Computed values

a-InGaZnO4 cooled at a rate of 270 × 10¹² K/s, Zn atom (neighbours O at 1.93, 1.96, 2.17 and 2.38 Å; H at 1.66 Å; nearest metal In at 2.65 Å; 1.66 Å from the defect) at an O vacancy with one H 3.0 Å away (charge -1; as H on metal; the missing O was bonded to 1 In, 1 Ga and 1 Zn; the metals nearest to the vacant site are Zn at 1.6 Å, In at 2.0 Å, Ga at 2.5 Å, Zn at 3.1 Å and Zn at 3.5 Å) by LAK ΔSCF on r²SCAN geometries (remark: not checked against measurements; a learned potential made the glass; it may ionize in a larger cell; metals trap two of the electrons, and in HSE06 such forms are almost never as stable as charge +1; includes a lasting rearrangement of the glass; without the cell's charged background, about 0.2 eV higher per unit of positive charge) -> ΔEB(Zn 2p) with respect to the pristine-film Zn average 0.25 eV